Simulation summary

HSE06 ΔSCF on r2SCAN geometries run on zinc blende gallium monoarsenide, defect pair of arsenic on the gallium site and a nitrogen-for-arsenic substitution (As_Ga–N_As), charge 0, atom: N with 3 Ga at 1.92 to 1.93 Å, part of the defect (remark: such values missed their lab check; one k-point can split like atoms by about 0.3 eV) finished: core-level N 1s binding-energy shift (relative to N on As's site at charge 0) = -1.44 eV
HSE06 hybrid DFT run on a-InGaZnO (In:Ga:Zn = 1:1:2) with one O atom replaced by N, averaged over 3 sites where the replaced O was coordinated by 2 In and 2 Zn (remark: a learned potential made the glass; not checked against measurements, and a related check on crystals missed) finished: reaction energy of filling the O vacancy (negative if favourable) (from ½N2, charge +2 when empty and -1 when filled, Fermi level at the conduction band minimum) = -0.49 eV
PBEsol on HSE06 geometries run on α-quartz silicon(IV) oxide, defect pair of a carbon-for-silicon substitution and a copper interstitial defect (C_Si–Cuᵢ), charge 0, spin 1/2, about C2 symmetry, nucleus: Si with 4 O at 1.58 to 1.63 Å, 3.09 Å from the atom with the most spin, mean of 2 alike finished: net spin on the atom (in its Voronoi cell) = 0.004 electrons
r2SCAN meta-GGA run on interstitial O at the metastable form of the coincidence interface of Si-terminated NiSi2(111) with N-terminated TiN(111), one solute per 0.88 nm² of interface, lattice-matched at 7:12 surface cells with a 10.9° twist, mismatch strain of -2.8% and -2.8% taken up by TiN (remark: not checked against measurements; an idealized interface, with no sites tried inside the TiN; the clean interface may be only metastable; a lower, rearranged form isn't counted; the fracture surfaces are metastable; a lower, rearranged form on a fracture surface isn't counted; the conductor would break within itself first) finished: free-surface segregation energy from an interstitial site in bulk NiSi2 (negative if bound) (solute on the TiN fracture surface) = 0.57 eV
r2SCAN+rVV10 run on a free-standing (110) film of 16 cation layers cut from rock salt (Fm-3m) GaN, bare (remark: not checked against measurements) finished: mean cation Bader charge in cation layer 1 (counted from the surface, mean of both faces) = 1.51 e, mean cation Bader charge in cation layer 2 (counted from the surface, mean of both faces) = 1.59 e, mean cation Bader charge in cation layer 3 (counted from the surface, mean of both faces) = 1.60 e, mean cation Bader charge in cation layer 4 (counted from the surface, mean of both faces) = 1.65 e, mean cation Bader charge in cation layer 5 (counted from the surface, mean of both faces) = 1.73 e, mean cation Bader charge in cation layer 6 (counted from the surface, mean of both faces) = 1.74 e
scalar-relativistic MP2 run on isolated system of one neutral beryllium atom and one neutral chlorine atom, lowest-energy electronic solution found, vs. two non-interacting atoms (remark: not checked against measurements) finished: interaction energy (0.7 Å apart) = 84.10 eV, interaction energy (0.8 Å apart) = 56.20 eV, interaction energy (0.9 Å apart) = 36.34 eV, interaction energy (1 Å apart) = 21.96 eV, interaction energy (1.1 Å apart) = 12.01 eV, interaction energy (1.2 Å apart) = 5.413 eV
ωB97M-V//ωB97X-D3(BJ) run on gas-phase dissociation SiF2(OEt)⁻ → SiF(OEt) + F⁻ (remark: not checked against measurements) finished: dissociation energy at 0 K = 3.14 eV
HSE06 hybrid DFT run on ordered ZrSb₀.₅P₀.₅ (P6₃/mmc, No. 194), after r2SCAN structural relaxation finished: ballistic conductance per area (across the (0001) plane) = 0.158 ×10¹⁵ S/m², ballistic conductance per area (across the (10-10) plane) = 0.196 ×10¹⁵ S/m², ballistic conductance per area (across the (11-20) plane) = 0.200 ×10¹⁵ S/m², ballistic conductance per area (across the (10-11) plane) = 0.196 ×10¹⁵ S/m²